DFT results

Calculations on YHf2Zr3N6 in C2/m, #12 with r2SCAN yield a K0 of 250 GPa.
Calculations on WCr3 in Fm-3m, #225 with r2SCAN yield a K0 of 174 GPa.
With r2SCAN, we obtain for Na2LiAlP2 in Cmce, #64 a K0 of 44 GPa.
With r2SCAN, we obtain for YRh4CuGa2 in P4/mmm, #123 a K0 of 177 GPa.
With r2SCAN, we obtain for La6Mg5In in Cmmm, #65 a K0 of 36 GPa.
With r2SCAN, we obtain for MnNiPtAl in I-4m2 a K0 of 175 GPa.
Calculations on ordered Hf0.75Zr0.25C in Pm-3m, #221 with r2SCAN yield a K0 of 242 GPa.
Calculations on Mn2Ni3IrGa2 in P-4m2, #115 with r2SCAN yield a K0 of 178 GPa.
With r2SCAN, we obtain for Sr2CrPt4Ge3 in P-4m2, #115 a K0 of 109 GPa.
Calculations on Ag2In in Cmcm, #63 with r2SCAN yield a K0 of 84 GPa.
Calculations on ordered Zr0.5Ti0.5N in P4/mmm, #123 with r2SCAN yield a K0 of 272 GPa.
With r2SCAN, we obtain for Sr3Mg2In in P-3m1, #164 a K0 of 24 GPa.